Computed values

AM05 gives BeHg2Zn2S5 (R3m) (remark: doubtful: it includes the strain energy of another functional's geometry) a formation energy from the elements of -0.47 eV atom⁻¹.
DFT (r2SCAN) gives CdY2O4 (Cmcm) a conduction-band effective mass of 0.41 mₑ.
DFT (r2SCAN) predicts that CsKCd2SPo2 (Cm) has a volume of 37.6 Å3/atom.
DFT (PBEsol) gives NiAl (Pmmn) (remark: without LO-TO splitting) a highest-frequency Γ mode without LO–TO splitting of 363 1/cm.
DFT (PBEsol) predicts that GaAlN2 (Pmmn) (-1% isotropic strain within the (100) plane) has an energy relative to the unstrained structure of 3.532 meV per atom and a mean biaxial stress (tension positive) of -6.354 GPa.
DFT (r2SCAN) predicts that Pd4NiAu (P4/mmm) has a single-crystal elastic constant C13 of 162.1 GPa, a single-crystal elastic constant C33 of 215.7 GPa, a single-crystal elastic constant C44 of 72.09 GPa, a maximum site-projected spin moment of 1.117 μB, a Poisson's ratio from the Hill-averaged bulk and shear moduli of 0.365 and a longitudinal wave speed cL in a polycrystal of 4.422 km/s.
DFT (r2SCAN) gives VAu5 (Amm2) a maximum site-projected spin moment of 2.551 μB.
DFT-LDA predicts that LuScTi4Co6 (I4/mmm) (remark: doubtful: it includes the strain energy of another functional's geometry) has a formation energy from the elements of -0.38 eV atom⁻¹.
DFT (PBEsol) gives Zr4PdAg (P4/mmm) a volume of 20.0 Å3/atom.
r2SCAN+rVV10 predicts that PdTeO3 (P2_1/m) (-1% isotropic strain within the (001) plane) has a maximum distance from Te to its first-shell neighbors of 1.962 Å and an εzz (z normal to the (001) plane) of 0.823 %.
hybrid DFT (HSE06) gives Ge3Sn3C2 (Cm) a theoretical Eg of 0.00 eV.
PET-OMAD-S (machine-learned potential) gives hexagonal Na3P (P63/mmc) (remark: without LO-TO splitting) a highest-frequency Γ mode without LO–TO splitting of 231 1/cm.
r2SCAN+D3(BJ) gives Nb3Au2 (I4/mmm) a theoretical Eg of 0.00 eV.
DFT (PBEsol) predicts that Zn4SiGeO8 (F-43m) has an εs of 12.6.
HSE06+D3(BJ) gives Na2Bi2O2SSe (P4mm) a theoretical direct band gap of 2.190 eV and a directional harmonic mean hole mass ⟨1/mh*⟩⁻¹ of 0.697 mₑ.
DFT-LDA predicts that BaSrCdAs2 (Cmc2_1) has a theoretical direct band gap of 0.611 eV.
DFT (PBEsol) predicts that Ga5AlPBi5 (P3m1) has a bulk modulus of 45 GPa.
PBEsol+DMFT predicts that TiZn3 (P4/mmm) has a max. long-lived d moment (PM state) of 0.455 μB, a maximum equal-time d-shell moment of 1.761 μB and a quasiparticle mass enhancement 1/Z of 1.442.
DFT (PBEsol) predicts that SrHfO3 (Cmcm) (-2% biaxial strain in the (001) plane) has an energy relative to the unstrained structure of 9.924 meV per atom and a mean biaxial stress (tension positive) of -5.890 GPa.
DFT (r2SCAN) predicts that Zr2VAuN (P4/mmm) has a density of states within about 0.2 eV of the Fermi energy of 0.685 states/eV per atom.
OFR2 gives Ba2CuN2 (I4/mmm) (lattice fixed to that of Ca2CuN2) a density of states within about 0.2 eV of the Fermi energy of 0.332 states/eV per atom.
HSE06+D3 predicts that AsSeCl (P3m1) (+3% biaxial strain in the (0001) plane) has a lowest ω_opt(Γ) (< 0 if imaginary) of 60.90 1/cm.
RS-DDH gives MgHg2Cl6 (C2/m) a theoretical Eg of 4.56 eV.
DFT (PBEsol) predicts that TiZr5N6 (P4/mmm) has a density of states within about 0.4 eV of the Fermi energy of 0.354 states/eV per atom.